compound, case, functional, remark, result
a-InGaO (In:Ga = 2:1), "O atom (bonded to 1 In and 2 Ga; 2.82 Å from the defect) at an O vacancy holding one H (charge +1; as H on metal; the missing O was bonded to 2 In and 1 Ga; nearest metals Ga at 1.9 Å, In at 2.3 Å, In at 2.6 Å, In at 3.2 Å and In at 3.4 Å)", r2SCAN, "not checked against measurements; a learned potential made the glass; without the cell's charged background, about 0.2 eV higher per unit of positive charge; with the core hole its sign may differ", "O 1s BE shift (initial state only) vs. mean O BE of the defect-free film 0.39 eV; O 1s binding energy shift in the initial-state approximation, relative to the same atom without the defect 0.12 eV"
amorphous form of In2O3, "O atom (bonded to 4 In; 3.98 Å from the defect) at an O vacancy holding one H (charge +1; as H on metal; the missing O was bonded to 4 In; nearest metals In at 2.1 Å, In at 2.1 Å, In at 2.4 Å, In at 2.5 Å and In at 3.5 Å)", HSE06 on r2SCAN geometries, such values missed their lab check; a learned potential made the glass, C_Q(¹⁷O) -2.25 MHz